Simulation summary

With DFT-PBE, we obtain for FeRu (P4/mmm) (uniaxial strain ε = +1% along [100]) (remark: doubtful) a lowest Γ-point phonon frequency excluding acoustic modes (imaginary reported as negative) of 104.4 cm^-1. Calculations on WMoSi4 (P2) ((001) biaxial strain, ε = -1.5%) with DFT-r2SCAN (remark: doubtful: it includes the strain energy of another functional's geometry) yield an E(ε) − E(0) of 13.16 meV per atom. With DFT-PBEsol, we obtain for InAgSe (P4/mmm) (under 15 GPa) a lattice parameter a of 3.500 Å, a length of lattice vector c of 5.290 Å, a ρ_calc of 7.729 g/cm³ and a mean nearest-neighbor separation of 2.532 Å. Calculations on lanthanum oxyselenide (P-3m1) (uniaxial strain ε = +1% along [0001]) with HSE06@PBE yield a calculated energy gap of 3.61 eV.